According to PET-MAD-S 1.6 (machine-learned potential), an InZrCN(110) slab (P4/mmm) (7.0 Å thick film) has a surface formation energy of 1.03 J m⁻².

According to DFT (PBEsol), a WSiC2(11-20) slab (R3m) (6.2 Å thick film) (remark: doubtful: it includes the strain energy of another functional's geometry) has a surface formation energy of 2.30 J m⁻².

According to DFT-LDA, a SrMgF4(010) slab (Cmc2_1) (7.4 Å thick film) (remark: doubtful: it includes the strain energy of another functional's geometry) has a surface formation energy of 0.58 J m⁻².

At the optB88-vdW level, a LiGaSe2(11-20) slab (R3m) (8.1 Å thick film) (remark: doubtful: it includes the strain energy of another functional's geometry) shows a surface formation energy of 0.40 J m⁻².

At the EAM (force field) level, a WAl5(10-10) slab (P6_322) (12.6 Å thick film) shows a surface formation energy of 1.40 J m⁻².

According to DFT (PBEsol), the (11-20) surface of Cu2GaBi (P-6m2) (6.1 Å film) has a surface formation energy of 0.85 J m⁻².

At the DFT (PBEsol) level, a WMoC(11-20) slab (P3m1) (6.1 Å thick film) shows a surface formation energy of 3.51 J m⁻².

At the PET-OMat-S (machine-learned potential) level, a FeSi-type RuGe(001) slab (4.8 Å thick film) shows a surface formation energy of 1.25 J m⁻².

At the PET-OMAD-S (machine-learned potential) level, the (100) surface of In3Ga2P3As2 (Imm2) (4.1 Å film) shows a surface formation energy of 0.56 J m⁻².

According to DFT (PBEsol), the (001) surface of rock-salt InN (Fm-3m) (9.4 Å film) (remark: doubtful: it includes the strain energy of another functional's geometry) has a surface formation energy of 0.96 J m⁻².

At the DFT (PBEsol) level, the (100) surface of InAlP2 (P-4m2) (14.0 Å film) shows a surface formation energy of 0.82 J m⁻².

According to DFT (PBE), a Ti3CN2(10-10) slab (P-3m1) (10.5 Å thick film) has a surface formation energy of 2.95 J m⁻².

At the PET-OMat-S (machine-learned potential) level, the (110) surface of RuNiGe2 (P4/mmm) (8.5 Å film) shows a surface formation energy of 0.68 J m⁻².

According to DFT-LDA, an AlRhCo2(110) slab (Pmmm) (8.4 Å thick film) (remark: doubtful: it includes the strain energy of another functional's geometry) has a surface formation energy of 2.29 J m⁻².

At the r2SCAN meta-GGA level, a ScInO3(11-20) slab (R3c) (10.8 Å thick film) shows a surface formation energy of 1.56 J m⁻².

At the rigid-ion Morse (force field) level, the (100) surface of MgZn2O3 (Cmc21) (9.7 Å film) shows a surface formation energy of 1.28 J m⁻².

At the SevenNet-0+D3(BJ) (machine-learned potential) level, a Ta2O5(010) slab (Cmmm) (13.0 Å thick film) shows a surface formation energy of 0.85 J m⁻².

At the DFT (PBE) level, an α-Bi(11-20) slab (11.4 Å thick film) shows a surface formation energy of 0.35 J m⁻². When Bi (phase not stated) is measured, the mean surface energy is 0.55 J/m² (523 K, approximate value).

At the MACE-MPA-0 (machine-learned potential) level, a CuInO2(11-20) slab (P3m1) (5.1 Å thick film) shows a surface formation energy of 0.60 J m⁻².

According to optB88-vdW, an IrCuGe2(010) slab (Pnnm) (9.8 Å thick film) (remark: doubtful: it includes the strain energy of another functional's geometry) has a surface formation energy of 1.31 J m⁻².

According to DFT (PBEsol), an YAgTe2(100) slab (P-42_1m) (13.8 Å thick film) has a surface formation energy of 0.51 J m⁻².

At the DFT (PBEsol) level, the (001) surface of CrFeAs (P4/nmm) (11.7 Å film) (remark: doubtful) shows a surface formation energy of 1.18 J m⁻².

According to r2SCAN meta-GGA, a TaTiC2(110) slab (P4/mmm) (4.4 Å thick film) (remark: doubtful: it includes the strain energy of another functional's geometry) has a surface formation energy of 1.93 J m⁻².

According to PET-OMat-S (machine-learned potential), a zinc-blende AlP(110) slab (5.8 Å thick film) has a surface formation energy of 0.93 J m⁻².